First-principles data

| Compound | Symmetry | Theory | Result |
|---|---|---|---|
| Mo6RuGa | Pm-3 | r2SCAN | color coordinate L* 86; a* coordinate in CIELAB color space -2; b* coordinate in CIELAB colour space 2; chroma C* 3 |
| Ba4ZrOs3O12 | R-3m | r2SCAN | net magnetic moment μ 0.00 μ_B/atom |
| La2Pd3ZnAl4 | P-4m2 | r2SCAN | elastic tensor component C11 139 GPa; elastic tensor component C12 61.2 GPa; elastic tensor component C13 87.8 GPa; elastic tensor component C33 119 GPa; elastic tensor component C44 28.3 GPa; elastic tensor component C66 7.8 GPa |
| Y6Fe2Sb | Immm | r2SCAN | 5p orbital population per Sb atom (occupied states) 3.8; band center ε_5p − E_F of occupied Sb states -3.26 eV |
| Y3PtZn3Ge2 | P-62m | r2SCAN | reflection dip wavelength λ_dip 480 nm; reflectance R(λ_dip) 43 % |
| La4RhAg2In | R-3m | r2SCAN | shortest La–Rh distance 2.86 angstrom; shortest La–Ag distance 3.13 angstrom; shortest La–In distance 3.43 angstrom |
| NaAg(CO3)2 | R-3 | r2SCAN shifted to the HSE06 gap | RI at 589 nm (polarization ⊥ c) 2.16; RI at 589 nm (along c) 1.14 |
| FeBO3 | P63/mmc | r2SCAN+U | average spin moment per Fe atom including induced moments 5 μ_B |